Calculated properties

| crystal | space group | functional | result |
|---|---|---|---|
| Hf7Sb2As2 | #44 | r2SCAN | Hf 5d projected DOS at the Fermi level (states/eV per Hf atom) 0.85; Sb 5s projected DOS at the Fermi level (states/eV per Sb atom) 0.011; Sb 5p projected DOS at the Fermi level (states/eV per Sb atom) 0.12; As 4s projected DOS at the Fermi level (states/eV per As atom) 0.010; As 4p projected DOS at the Fermi level (states/eV per As atom) 0.10 |
| Y4CI5 | #12 | r²SCAN+rVV10 | Y 4d projected DOS at the Fermi level (states/eV per Y atom) 0.94; C 2p projected DOS at the Fermi level (states/eV per C atom) 0.094; I 5p projected DOS at the Fermi level (states/eV per I atom) 0.075 |